Computed values

| formula | space group | system | measured | theory | remark | result |
|---|---|---|---|---|---|---|
| Sc6Ir3RhSn2 | I4mm | - | - | r2SCAN | - | near-Fermi-level density of states (DOS, window half-width ≈ 0.4 eV) 0.422 states/eV per atom; ΔE_mix vs. P4/mmm Sc3Ir2Sn and P4/mmm Sc3Rh2Sn -2.714 meV atom⁻¹ |
| Sc2AgGa | P4/mmm | substitutional tin impurity at the gallium site (Sn_Ga), 1 in every 8 substituted | - | r2SCAN+D3(BJ)-ATM | - | near-Fermi-level density of states (DOS, window half-width ≈ 0.4 eV) 0.668 states/eV per atom |
| AgHg2BSe4 (100) surface | I-4 | d_slab = 11.5 Å | - | PBEsol | - | E_surf 0.44 J m-2 |
| LiNbO3-type ZnGeO3 | R3c | Cd substituting for Zn, 1 in 8 | - | PBEsol | - | substitution energy E_sub 1.13 eV |
| thortveitite-type calcium pyroarsenate (110) surface | C2/m | d_slab = 16.6 Å | - | PBEsol | doubtful: the cells may differ in a second way, such as a distortion that only some of them made, so their differences needn't come from the stated change | E_surf 0.51 J m-2 |
| Ru4Rh5 | I4/mmm | - | - | r2SCAN | - | near-Fermi-level density of states (DOS, window half-width ≈ 0.4 eV) 0.968 states/eV per atom |
| PdAuCu2Sn2 | Imma | - | - | LAK | doubtful | near-Fermi-level density of states (DOS, window half-width ≈ 0.4 eV) 0.328 states/eV per atom |
| TaNb2WS8 | Pmm2 | substitutional bromine impurity at the sulfur site (Br_S) (next to 1 Nb and 2 Ta), 1 in every 16 substituted | - | optB88-vdW | - | near-Fermi-level density of states (DOS, window half-width ≈ 0.4 eV) 0.451 states/eV per atom |
| Cs2PbCl2IBr | Fmm2 | - | - | BEEF-vdW | - | ΔE_mix vs. I4/mmm Cs2PbCl2Br2 and I4/mmm Cs2PbCl2I2 2.046 meV atom⁻¹ |
| NiC2N2S2 | C2/m | neutral nitrogen vacancy defect (v_N), 42-atom supercell, elemental reference states | - | PET-OMat-S (machine-learned potential) | doubtful: it includes the strain energy of another functional's geometry | ΔEf 1.85 eV |
| Al3NP2 | P-4m2 | - | - | HISS | - | calculated widest DOS gap near the Fermi level EF 1.511 eV; calculated E_LUMO − E_HOMO 1.511 eV |
| Sr2Pt3AuGe4 | P-4m2 | neutral Pt vacancy (5-fold site), 30-atom cell, from the pure elements | - | r2SCAN+SOC | doubtful: it includes the strain energy of another functional's geometry | ΔEf 2.34 eV |
| Sc2IrCu | Fm-3m | neutral scandium vacancy defect (v_Sc), 32-atom supercell, elemental reference states | - | r2SCAN+SOC | - | ΔEf 3.31 eV |
| RbLiPdF6 | P312 | neutral H interstitial, 27-atom cell, from the pure elements | - | r2SCAN | - | ΔEf -0.58 eV |
| SnSe3 (100) surface | P21/m | d_slab = 5.6 Å | - | HSE06 | - | ionisation energy 5.07 eV |
| 2H delafossite YCuO2 | - | substitutional phosphorus impurity at the copper site (P_Cu), 1 in every 8 substituted | undoped YCuO2 (phase not stated): optical gap 3.5 eV | HSE06 | - | calculated widest DOS gap near the Fermi level EF 1.573 eV; calculated E_LUMO − E_HOMO 1.573 eV; net μ_spin per cell 2 μ_B; maximum local spin moment 0.499 μ_B |
| InGaAlSb3 | Cm | neutral antimony vacancy defect (v_Sb) (next to 1 Al, 1 Ga and 2 In), 36-atom supercell, elemental reference states | - | r2SCAN | doubtful | ΔEf 2.73 eV |
| WMoGe2Si2 | Amm2 | substitutional zirconium impurity at the tungsten site (Zr_W), 1 in every 6 substituted | - | r2SCAN | - | unit-cell edge length a 4.638 Å; length of lattice vector b 4.642 Å; cell length c 8.054 Å; average distance from the impurity site to the 10 nearest atoms 2.721 Å; change in cell volume per atom 1.713 % |
| BaPdAgZn | R3m | - | - | r2SCAN | - | near-Fermi-level density of states (DOS, window half-width ≈ 0.2 eV) 0.375 states/eV per atom; Fermi velocity averaged over the Fermi surface 5.970 10⁵ m/s |
| La4Pt | I4/m | substitutional silver impurity at the platinum site (Ag_Pt), 1 in every 5 substituted | - | SOGGA | - | near-Fermi-level density of states (DOS, window half-width ≈ 0.4 eV) 1.248 states/eV per atom |
| Ni2AuAgSn4 | C2/m | neutral gold-on-nickel antisite defect (Au_Ni), 32-atom supercell, elemental reference states | - | PBEsol | - | ΔEf 0.40 eV |
| BaCuNiP4 | I-4m2 | - | - | SOGGA | - | volume per atom 17.5 A^3/atom |
| Ca2SnTe3 (11-20) surface | P-3m1 | d_slab = 8.9 Å | - | HISS | - | calculated bandgap energy 2.01 eV |
| RhCo5Pt2 | I4/mmm | - | - | PBEsol | - | unit-cell edge length a 5.205 Å; cell length c 7.193 Å |
| YNi2GeP | I4mm | neutral Ge vacancy, 25-atom cell | - | LDA | - | near-Fermi-level density of states (DOS, window half-width ≈ 0.4 eV) 0.609 states/eV per atom |
| CaMg3 | P63/mmc | - | - | SOGGA | - | near-Fermi-level density of states (DOS, window half-width ≈ 0.4 eV) 0.605 states/eV per atom |
| rock-salt lead(II) sulfide | - | substitutional arsenic impurity at the lead site (As_Pb), 1 in every 16 substituted | - | r2SCAN | - | substitution energy E_sub 2.20 eV |
| La3Co3Sb (0001) surface | P63/m | d_slab = 8.5 Å | - | SevenNet-0 (machine-learned potential) | - | E_surf 0.74 J m-2 |
| Ra2AsI | R-3m | neutral iodine vacancy defect (v_I), supercell of 28 atoms | - | TASK | - | net μ_spin per cell 1.007 μ_B; maximum local spin moment 0.012 μ_B |
| PdSeO3 (palladium selenite) | - | neutral palladium-on-selenium antisite defect (Pd_Se) in a sheet, 40-atom supercell, elemental reference states | - | AM05 | doubtful: it includes the strain energy of another functional's geometry | ΔEf 2.17 eV |
| Ni4Au2Sn7 | C2/m | - | - | r2SCAN+rVV10 | - | calculated bandgap energy 0.00 eV |
| TlFeBr3 | Pnma | (010) surface, 7.6 Å film | - | HSE06 | - | maximum local spin moment 3.571 μ_B |